* CaGa4 [I4/mmm, No. 139]: r2SCAN lightness L* 82, least plasma energy over polarisations 2.93 eV, plasmonic quality −ε1/ε2 at 633 nm 0.00
* CaC2-type LuC2 [I4/mmm, No. 139]: r2SCAN lightness L* 97, least plasma energy over polarisations 6.87 eV
* IrPd6Pt9P2 [C2/m, No. 12]: r2SCAN lightness L* 86, least plasma energy over polarisations 2.33 eV, share of sunlight that a flat surface absorbs 28 %, plasmonic quality −ε1/ε2 at 633 nm 0.66, reflectance at 633 nm 71 %, transmittance of daylight through a film 10 nm thick 19 %